compound	case	theory	remark	result
amorphous SiO2 with Si-CH3 at a density of 4.1 nm⁻²	one impact of a neutral 35 eV Ar atom, incident along the normal, on a line that passes 0.98 Å from H 1.2 Å above the top and 1.54 Å from H 1.4 Å above the top, slab at 0 K, depths below the host's highest atom, negative above it	r2SCAN molecular dynamics	one trajectory, not a mean; a learned potential made the glass	projectile depth after 36.3 fs -0.08 angstrom; projectile depth after 40.5 fs 0.26 angstrom; projectile depth after 91.6 fs 3.21 angstrom; projectile depth after 221.8 fs 3.59 angstrom; projectile depth after 327.3 fs 0.68 angstrom; projectile depth after 485.2 fs -2.74 angstrom
the aqueous cleavage of the Ga-O bond of Ga(OH)F(H2O)-OGa(OH)2(H2O) (a cluster model of Ga2O3) by H3PO4	3 further explicit waters, etchant at 1 mol/L, a path on which the metal first binds the new group	ωB97M-V/C-PCM//B3LYP-D4	this method missed its lab check; the change with temperature is unreliable; the metal has fewer neighbors than in many solids, so may react far more easily than its film; the metal may hold too few waters; ωB97M-V's barriers on metals are below measured ones; forms with a further bridge, which can be much lower, were left out	common logarithm of the transition-state theory (TST) rate per bond per second in 1 molar etchant at 80 °C 3.1; common logarithm of the transition-state theory (TST) rate per bond per second in 1 molar etchant at 160 °C 4.9
hydroxylated alpha-Al2O3 (0001) surface with 15.3 bridging OH groups per square nanometre	reaction OH* + aniline → NHPh* + H2O (surface group's replacement), 1.37 nm² cell	HSE06-D3(BJ)//r2SCAN+rVV10	not checked against measurements; a higher saddle may lie on the way; a lower path may exist; the path ends above the lowest product, and the step's own rise may be far lower; the product isn't quite the equation's	effective energy barrier including the desorption step (largest climb from any state to any later state) 3.37 eV
β-Ga2O3	(v_{Ga} + N_{O}) complex, on the Ga site with 4 O neighbours at a mean 1.84 Å and the O site with 3 Ga neighbours at a mean 1.87 Å, net spin 2 μB at charge 0 and 1 μB at charge -1	DFT (r2SCAN)	one charge is never the lowest (negative U); this method missed its lab check	ε(0/-) − E_v 2.02 eV; E_c − ε(0/-) 1.01 eV
reaction Rh(C2H4)2(acac)* → Rh(C2H4)(acac)* + C2H4* on Rh(211) precovered with 5.6 CH3 per nm²	1.78 nm² cell, acac: acetylacetonate	rev-vdW-DF2	this method missed its lab check on clean surfaces' barriers; DFT didn't follow the whole path; it binds differently on the clean surface	change in transition-state energy from the clean surface, with both energies relative to the gas 1.81 eV
cubic ZnTe	Fe_{i} defect	hybrid DFT (HSE06)	a lower state may be missing; the guest may have taken a host atom's site; this method missed its lab check	lowest thermodynamically stable charge state -1 e
MoO2I2(a) → MoO2I(a) + I(a) on the Mo(321) surface with a preadsorbed oxygen density of 10.8 atoms/nm²	1.11 nm² cell	RPBE//rev-vdW-DF2	the layer rearranges into a higher form than its reference, and a lower one may exist	transition-state level on the energy profile, with the gas-phase reactant as zero -0.76 eV; change in transition-state energy from the clean surface, with both energies relative to the gas 3.90 eV
bare, unpassivated amorphous HfO2	surface Hf atom (bonded to 5 O, and to Cl of the adsorbate; 1.7 Å below the adsorbate-free surface's top heavy atom) beside reacted SiMe3Cl (split into C3H9Si (on O) and Cl (on Hf)), coverage 0.84 per nm²	r2SCAN+rVV10	one small patch, and a learned potential made the glass; other products may be lower	length of the shortest hafnium–oxygen bond 2.03 angstrom; longest Hf–O bond length 2.22 angstrom; r(Hf_surf–Cl_ads) 2.39 angstrom